Computed values

* gas-phase oxidative addition Ru(CH3)Cp(CO) + CH3CH2I → Ru(C2H5)(CH3)CpI(CO): ωB97X-D3(BJ) entropy change of the reaction at 298 K and 1 bar -206.2 J/(mol K), zero-point vibrational energy contribution to the heat of reaction 14.0 kJ/mol
* gas-phase protolysis Ti(CH3CH(CH3)O)4 + HCOOH → Ti(CH3CH(CH3)O)3(HCOO) + CH3CH(CH3)OH: ωB97X-D3(BJ) entropy change of the reaction at 298 K and 1 bar 17.7 J/(mol K), zero-point vibrational energy contribution to the heat of reaction -0.3 kJ/mol
* silyl-transfer reaction RhCl3 + SiH2Cl2 → Rh(SiHCl2)Cl2 + HCl in the gas phase: ωB97X-D3(BJ) (remark: a ground state's spin is unsure) entropy change of the reaction at 298 K and 1 bar -18.3 J/(mol K), zero-point vibrational energy contribution to the heat of reaction -4.3 kJ/mol
* gas-phase oxidative addition Pt(CH3)2(cod) + N2H4 -> Pt(CH3)2(NH2)2(cod) (cod = 1,5-cyclooctadiene), cod: 1,5-cyclooctadiene: ωB97X-D3(BJ) (remark: the path may end in a higher isomer of the product) entropy change of the reaction at 298 K and 1 bar -163.1 J/(mol K), zero-point vibrational energy contribution to the heat of reaction 1.5 kJ/mol
* Rh(acac)(COD) + SiH2I2 → Rh(COD)I + SiH2IOC(CH3)(CHC(CH3)(O)) (gas phase), acac: acetylacetonate, cod: 1,5-cyclooctadiene: ωB97X-D3(BJ) entropy change of the reaction at 298 K and 1 bar 26.2 J/(mol K), zero-point vibrational energy contribution to the heat of reaction 1.4 kJ/mol
* gas-phase reaction Ti(C5Me5)(OMe)3 → Ti(OMe)3 + C5Me5: PBE0-D3(BJ) (remark: not checked against measurements) entropy change of the reaction at 298 K and 1 bar 230 J/(mol K)
* the gas-phase silylation Al(N(CH3)2)3 + SiH4 → Al(N(CH3)2)2(SiH3) + HN(CH3)2: ωB97X-D3(BJ) entropy change of the reaction at 298 K and 1 bar 50.4 J/(mol K)
* ligand redistribution between SiH2F2 and SiH4 in the gas phase, giving 2 SiH3F: ωB97X-D3(BJ) entropy change of the reaction at 298 K and 1 bar 9.8 J/(mol K), zero-point vibrational energy contribution to the heat of reaction 1.7 kJ/mol
* ligand-exchange reaction Ni(tmeda)Cl2(g) + SiH(CH3)3(g) → NiH(tmeda)Cl(g) + SiCl(CH3)3(g), tmeda: tetramethylethylenediamine: ωB97X-D3(BJ) (remark: a ground state's spin is unsure) entropy change of the reaction at 298 K and 1 bar 8.1 J/(mol K), zero-point vibrational energy contribution to the heat of reaction -4.4 kJ/mol
* gas-phase abstraction Pt(MeCp)(CH3)3 + NH2 → Pt(cyclo[C(CH2)CHCHCHCH])(CH3)3 + NH3: ωB97X-D3(BJ) entropy change of the reaction at 298 K and 1 bar -0.5 J/(mol K)
* gas-phase formation of MoO2BrCl and HCl from MoO2Cl2 and HBr by protonolysis: ωB97X-D3(BJ) entropy change of the reaction at 298 K and 1 bar 4.8 J/(mol K), zero-point vibrational energy contribution to the heat of reaction 0.7 kJ/mol
* gas-phase formation of Ru(NH2NH)Cl3 and HCl from RuCl4 and N2H4 by protonolysis: ωB97X-D3(BJ) (remark: a ground state's spin is unsure) entropy change of the reaction at 298 K and 1 bar -8.4 J/(mol K), zero-point vibrational energy contribution to the heat of reaction -7.3 kJ/mol
* gas-phase protolysis Ti(CH3)2Cp2 + HCOOH → Ti(HCOO)(CH3)Cp2 + CH4: ωB97X-D3(BJ) entropy change of the reaction at 298 K and 1 bar -24.0 J/(mol K), zero-point vibrational energy contribution to the heat of reaction -1.6 kJ/mol
* metathesis reaction NbI5 + SiCl4 → NbClI4 + SiCl3I in the gas phase: ωB97X-D3(BJ) entropy change of the reaction at 298 K and 1 bar 20.6 J/(mol K), zero-point vibrational energy contribution to the heat of reaction -0.4 kJ/mol
* gas-phase formation of WH4(O) and HCl from WH3(O)Cl and H2 by protonolysis: ωB97X-D3(BJ) entropy change of the reaction at 298 K and 1 bar 27.4 J/(mol K), zero-point vibrational energy contribution to the heat of reaction 2.7 kJ/mol
* gas-phase abstraction pathway from Al(C2H5)3 + O to Al(CH3CH)(C2H5)2 + OH: ωB97X-D3(BJ) entropy change of the reaction at 298 K and 1 bar 32.6 J/(mol K), zero-point vibrational energy contribution to the heat of reaction -10.7 kJ/mol
* metathesis reaction WH3Cl2 + BH3 → WH4Cl + BH2Cl in the gas phase: ωB97X-D3(BJ) entropy change of the reaction at 298 K and 1 bar 18.4 J/(mol K), zero-point vibrational energy contribution to the heat of reaction -0.7 kJ/mol
* gas-phase formation of Zr(CH3O)2Cl2 and HCl from Zr(CH3O)Cl3 and CH3OH by protonolysis: ωB97X-D3(BJ) entropy change of the reaction at 298 K and 1 bar -8.9 J/(mol K), zero-point vibrational energy contribution to the heat of reaction -11.2 kJ/mol
* protonolysis reaction RuCl4 + (CH3)3CNH2 → Ru((CH3)3CNH)Cl3 + HCl in the gas phase: ωB97X-D3(BJ) (remark: a ground state's spin is unsure) entropy change of the reaction at 298 K and 1 bar -17.7 J/(mol K), zero-point vibrational energy contribution to the heat of reaction -10.4 kJ/mol
* gas-phase protolysis Co(Me-amd)2 + HCOOH → Co(Me-amd)(HCOO) + HMe-amd, HMe-amd: N,N'-dimethylacetamidine, Me-amd: N,N'-dimethylacetamidinate: ωB97X-D3(BJ) entropy change of the reaction at 298 K and 1 bar 18.2 J/(mol K), zero-point vibrational energy contribution to the heat of reaction 3.3 kJ/mol
* gas-phase oxidative addition CuCp + HI → CuHCpI: ωB97X-D3(BJ) (remark: a species has a lower, rearranged form; a species is a high-lying triplet, not what would really form) entropy change of the reaction at 298 K and 1 bar -89.8 J/(mol K), zero-point vibrational energy contribution to the heat of reaction -2.7 kJ/mol
* vapor-phase oxidative addition (OA) step RhCl(PF3) + CH3OH → RhH(CH3O)Cl(PF3): ωB97X-D3(BJ) entropy change of the reaction at 298 K and 1 bar -169.0 J/(mol K), zero-point vibrational energy contribution to the heat of reaction -1.3 kJ/mol
* gas-phase formation of Pt(HCOO)F5 and HF from PtF6 and HCOOH by protonolysis: ωB97X-D3(BJ) entropy change of the reaction at 298 K and 1 bar -2.8 J/(mol K), zero-point vibrational energy contribution to the heat of reaction -10.6 kJ/mol
* the gas-phase protolysis RhCp(CO)2 + PH3 → Rh(PH2)(CO)2 + CpH: ωB97X-D3(BJ) entropy change of the reaction at 298 K and 1 bar 32.2 J/(mol K), zero-point vibrational energy contribution to the heat of reaction 3.6 kJ/mol